Simulation summary

When BaSiP2 (C2/c) (gap: HSE06, wavelength: 589, thickness: 500) is calculated with an independent-particle absorption spectrum (r2SCAN, shifted to HSE06's gap), the computed blueshift of the optical absorption onset from the electronic band gap is 0.76 eV, the RI at 589 nm is 3.19 and the Δn at 589 nm is 0.035.

We ran r2SCAN+U on ZnNiP2O7 (P21/c) and found that its shear modulus is 62 GPa and its Young's modulus (Y) is 160 GPa.

We ran HSE06 on Li2CaSiO4 (lithium calcium orthosilicate) (I-42m) and found that its computed VBM–CBM gap is 7.29 eV.

When CuCdAlTe3 (Cm) is calculated with r2SCAN, the computed VBM–CBM gap is 0.95 eV.